Computed values

When BaAu<sub>3</sub>Cu<sub>2</sub> in P6/mmm, hexagonal (lattice parameters set to BaPt<sub>3</sub>Cu<sub>2</sub> values) is calculated with DFT (r2SCAN), the elastic constant C33 is 227.3 GPa, the elastic constant C44 is 44.52 GPa, the Poisson's ratio (Hill average) is 0.372, the longitudinal speed of sound in a polycrystal is 3.962 km/s, the transverse speed of sound in a polycrystal is 1.791 km/s and the elastic Debye temperature is 229.3 K.
We ran hybrid DFT (HSE06) on LaYIn<sub>2</sub>O<sub>6</sub> in P4/mmm, tetragonal and found that its calculated smallest direct gap is 4.113 eV.